When HfO4Sn (space group No. 13) is calculated with HSE06 with spin-orbit coupling, the computed energy gap is 5.21 eV.